- Ag2 Cs2 Pa1 Te4 in C222, #21: r2SCAN+rVV10 shifted to the HSE06 gap calculated onset above band gap 0.60 eV, onset of direct absorption at 10 per μm 3.31 eV, direct absorption at 589 nm 0.00 per μm, efficiency of an ideal solar cell 0.5 μm thick by direct absorption 4.4 %
- RbTl2PaTe4 in P2/m: r2SCAN+rVV10 electrons per atom (filled shells, Pa 5f) 1.7, band centre from the valence band top (filled shells, Pa 5f) -1.25 eV, electrons per atom (filled shells, Te 5s) 1.7, band centre from the valence band top (filled shells, Te 5s) -10.55 eV, electrons per atom (filled shells, Te 5p) 4.4, band centre from the valence band top (filled shells, Te 5p) -2.00 eV
- Al3 Au1 Y3 in C2/m, #12: r2SCAN net magnetic moment 0.07 μB per atom
- Er3Cu4Ge4 in Immm: r2SCAN unscreened plasma energy of free electrons 3.25 eV, least unscreened plasma energy over polarisations 2.59 eV, lowest plasmon 16.08 eV, sunlight absorbed by an opaque piece 51 %, daylight through a 10 nm film 27 %, width of hyperbolic range 0.00 eV
- Au2 S1 Se3 Y6 in C2/m, #12: r2SCAN field gradient Vzz (S) 0.49 ×10²¹ V/m², field gradient's asymmetry (S) 0.06, quadrupole coupling size (S) 0.819 MHz, highest NQR line (S) 0.410 MHz
- B4 Ni2 Ti1 in Immm, #71: r2SCAN (remark: metallic, and in good metals electrons carry most of the heat) bulk over shear modulus 1.55, longitudinal sound speed 9.02 km/s, transverse sound speed 5.31 km/s, mean sound speed 5.88 km/s, Debye temperature 869 K, minimum lattice thermal conductivity 2.7 W/(m K)
- Rb2 S1 Sb2 Te3 in P1, #1: r2SCAN+rVV10 band centre from the valence band top (filled shells, Te 5s) -10.20 eV, electrons per atom (filled shells, Te 5p) 4.6, band centre from the valence band top (filled shells, Te 5p) -1.54 eV, electrons per atom (filled shells, S 3p) 4.8, band centre from the valence band top (filled shells, S 3p) -2.17 eV
- Co2 S1 Se3 in C2/m, #12: r2SCAN+rVV10 states at the Fermi level 0.57 per eV per atom
- Pt3Au5 in Cmmm: r2SCAN reflectance (450 nm) 55 %, reflectance (550 nm) 59 %, reflectance (633 nm) 63 %, reflectance (650 nm) 64 %
- Cl2 F4 Rb2 Ru1 in C2/m, #12: r2SCAN+rVV10 shifted to the HSE06 gap refractive index at 589 nm (nearly perpendicular to the ab plane) 1.65, refractive index at 589 nm (at 8° from a) 1.70, refractive index at 589 nm (nearly perpendicular to the ac plane) 1.91
- Ba2 Ga4 In1 Sn3 in P-4m2, #115: r2SCAN electrons per atom (filled shells, Sn 5p) 2.8, band centre from the Fermi level (filled shells, Sn 5p) -3.26 eV
- Ac1 Li1 N3 V1 in Cmcm, #63: HSE06 calculated band gap 1.43 eV
- Ba3 In1 Ir1 in P2$_1$/c, #14: r2SCAN electrons per atom (filled shells, In 5p) 3.2, band centre from the Fermi level (filled shells, In 5p) -1.10 eV
- Cu1 Mg1 Ti1 Zn1 in F-43m, #216: r2SCAN shear modulus 56.8 GPa, Young's modulus 144 GPa, Poisson ratio 0.27, density 5.54 g/cm³, hydrostatic bulk modulus 103 GPa, universal anisotropy index 1.6
- Ba2 In1 O6 Rh1 in Fm-3m, #225: r2SCAN magnetisation 0.17 T, spin polarisation at Fermi level -100 %
- Al4 Cu1 Pd3 Sr2 in P-4m2, #115: r2SCAN interband ε2 (3 eV) 3.9, interband ε2 (5 eV) 4.8